Simulation summary

crystal & space group & functional & remark & ΔE_mix vs. Imm2 Cd2HgS3 and Imm2 Cd2ZnS3 [meV per atom] \\
\hline
Cd4ZnHgS6 & Cm, no. 8 & HSE12 & doubtful: it includes the strain energy of another functional's geometry & 2.192 \\